AlGa₂P₂Sb in Imm2 was studied in PBEsol, where its cell volume per atom equals 22.8 Å^3/atom.
Within PET-OMAD-S (machine-learned potential), NbK₂Br₂I₄ in C2/m is found to have a cell volume per atom of 35.4 Å^3/atom.
Within r²SCAN, GaBSi₄P₂ in I4̄ is found to have a cell volume per atom of 17.5 Å^3/atom.
Within r²SCAN, Cu2In3Ga3P4S4 in I222 is found to have a cell volume per atom of 21.3 Å^3/atom.
Within PET-OMat-S (machine-learned potential), Sn₂Cd₂PbTe₅ in Cm is found to have a cell volume per atom of 31.8 Å^3/atom.
NbNiGe in Pnma was studied in PBEsol, where its cell volume per atom equals 13.9 Å^3/atom.
Ag₅Na₇Sb₄O₁₆ in P2 was studied in HSE06, where its cell volume per atom equals 13.2 Å^3/atom.
Ni2CuAl in I4/mmm was studied in MACE-MPA-0 (machine-learned potential), where its cell volume per atom equals 11.7 Å^3/atom.
Within MACE-MPA-0 (machine-learned potential), Bi₄Li₃La₃ in I4̄3d is found to have a cell volume per atom of 27.0 Å^3/atom.
Within r²SCAN, Cu₁₀Ag₄PtNi in Pm is found to have a cell volume per atom of 13.2 Å^3/atom.
Mo2S3Se in Pmc21 was studied in r2SCAN+D3(BJ)-ATM, where its cell volume per atom equals 18.8 Å^3/atom.
Within Stillinger-Weber (force field), Hg₄CdSe₂Te₃ in R3m is found to have a cell volume per atom of 31.5 Å^3/atom.